{"formula": "gas-phase reaction In(NMe2)(OiPr)2 → In(OiPr)2 + NMe2", "xc": "a collision-limit estimate on CCSD(T)//PBE0-D3(BJ)", "remark": "not checked against measurements", "log10 k∞ (s⁻¹), upper bound, 300 °C": -1.7, "log10 k∞ (s⁻¹), upper bound, 400 °C": 1.4}
{"formula": "gas-phase reaction Mg(SiH3)2 → Mg(SiH3) + SiH3", "xc": "a collision-limit estimate on PBE0-D3(BJ)", "remark": "not checked against measurements", "log10 k∞ (s⁻¹), upper bound, 400 °C": -0.6}
{"formula": "the gas-phase reaction Mn(SiH3)(CO)5 → Mn(SiH3)(CO)4 + CO", "xc": "a collision-limit estimate on r2SCAN-D4//PBE0-D3(BJ)", "remark": "not checked against measurements", "log10 k∞ (s⁻¹), upper bound, 200 °C": -3.8, "log10 k∞ (s⁻¹), upper bound, 300 °C": 0.1, "log10 k∞ (s⁻¹), upper bound, 400 °C": 2.9}
{"formula": "gas-phase reaction Ti(NHMe)(OMe)3 → Ti(OMe)3 + NHMe", "xc": "a collision-limit estimate on CCSD(T)//PBE0-D3(BJ)", "remark": "not checked against measurements", "log10 k∞ (s⁻¹), upper bound, 200 °C": -15.7, "log10 k∞ (s⁻¹), upper bound, 300 °C": -9.6, "log10 k∞ (s⁻¹), upper bound, 400 °C": -5.3}
{"formula": "gas-phase reaction WMeF5 → WF5 + Me", "xc": "a collision-limit estimate on ωB97M-V//PBE0-D3(BJ)", "remark": "not checked against measurements", "log10 k∞ (s⁻¹), upper bound, 200 °C": -2.1, "log10 k∞ (s⁻¹), upper bound, 300 °C": 1.5}
{"formula": "gas-phase reaction Sb(CF3)3 → Sb(CF3)2 + CF3", "xc": "a collision-limit estimate on CCSD(T)//PBE0-D3(BJ)", "remark": "not checked against measurements", "log10 k∞ (s⁻¹), upper bound, 300 °C": -0.6, "log10 k∞ (s⁻¹), upper bound, 400 °C": 2.4}
{"formula": "the gas-phase reaction Hf(SiMe3)(OMe)3 → Hf(OMe)3 + SiMe3", "xc": "a collision-limit estimate on CCSD(T)//PBE0-D3(BJ)", "remark": "not checked against measurements", "log10 k∞ (s⁻¹), upper bound, 200 °C": -10.1, "log10 k∞ (s⁻¹), upper bound, 300 °C": -4.9, "log10 k∞ (s⁻¹), upper bound, 400 °C": -1.2}
{"formula": "gas-phase reaction Hf(OMe)3(OEt) → Hf(OMe)3 + OEt", "xc": "a collision-limit estimate on r2SCAN-D4//PBE0-D3(BJ)", "remark": "not checked against measurements", "log10 k∞ (s⁻¹), upper bound, 200 °C": -30.7, "log10 k∞ (s⁻¹), upper bound, 300 °C": -21.8, "log10 k∞ (s⁻¹), upper bound, 400 °C": -15.5}
{"formula": "gas-phase reaction AlMeCl2(NMe3) → AlMeCl2 + NMe3", "xc": "a collision-limit estimate on CCSD(T)//PBE0-D3(BJ)", "remark": "not checked against measurements", "log10 k∞ (s⁻¹), upper bound, 200 °C": 1.7, "log10 k∞ (s⁻¹), upper bound, 300 °C": 4.7, "log10 k∞ (s⁻¹), upper bound, 400 °C": 6.8}
{"formula": "gas-phase reaction La(OMe)3 → La(OMe)2 + OMe", "xc": "a collision-limit estimate on CCSD(T)//PBE0-D3(BJ)", "remark": "not checked against measurements", "log10 k∞ (s⁻¹), upper bound, 200 °C": -31.0, "log10 k∞ (s⁻¹), upper bound, 300 °C": -22.4, "log10 k∞ (s⁻¹), upper bound, 400 °C": -16.3}